Calculated properties

r2SCAN on HSE06 geometries gives interstitial Ag in wurtzite GaN in P63mc (charge +2, spin 1/2, about Cs symmetry, nucleus: Ga with 4 N at 1.90 to 2.01 Å and 1 Ag at 2.57 Å, 2.01 Å from the atom with the most spin, mean of 2 alike) a ⁶⁹Ga nuclear quadrupole coupling eQV_zz/h of -28.6 MHz and a ∫(ρ↑ − ρ↓) dV over the atom's Voronoi cell of -0.006 electrons.
PBEsol on HSE06 geometries predicts that a Zr_Ga-O_i pair in beta-Ga2O3 (charge 0, spin 1/2, on the Ga site with 6 O at a mean 2.00 Å, about C1 symmetry, nucleus: Ga with 4 O at 1.83 to 1.89 Å, 2.38 Å from the atom with the most spin) (remark: this charge is never the stable one) has a ⁶⁹Ga nuclear quadrupole coupling eQV_zz/h of 26.4 MHz and a ∫(ρ↑ − ρ↓) dV over the atom's Voronoi cell of -0.004 electrons.